wurtzite-derived Mg₂PN₃, germanium-on-phosphorus substitution (GeP) | the study of a defect (r2SCAN, against HSE06's band edges, with one trapped carrier's self-interaction removed) | defect's formation energy in mid-gap, under the growth that favours it: 0.24 eV
Mg1 Te3 Zn2 [Cc, no. 9], gold interstitial (Auᵢ) | the study of a defect (r2SCAN+rVV10, against HSE06's band edges) | defect's formation energy in mid-gap, under the growth that favours it: 1.68 eV | interstitial's formation energy in mid-gap, from its element: 1.68 eV